We ran r2SCAN0 on C22H14N2 (P21/c) (at 1 GPa) and found that its calculated minimum direct band gap is 3.619 eV.